DFT results

Ru diffusion along the Σ11 [11̄0] symmetric tilt boundary with a (113) boundary plane in fcc Rh was studied in PBEsol (remark: the same calculation in r2SCAN missed its lab check; not relaxed in its magnetic state), where its migration barrier of the pair of substitutional Ru and a vacancy on Rh sites (along [33-2]) equals 2.16 eV.